DFT results

Within RPBE//rev-vdW-DF2, silicon adatom on fluorine-precovered ruthenium (0001) (11.8 × 10¹⁴ F atoms/cm²) (slab cell with a surface area of 1.02 nm²) (remark: the same calculation in rev-vdW-DF2 missed its lab check on clean surfaces) is found to have a formation energy w.r.t. SiH4(g) + H2(g) of 0.23 eV and an adsorption energy difference from the bare surface (positive if weaker) of 1.08 eV.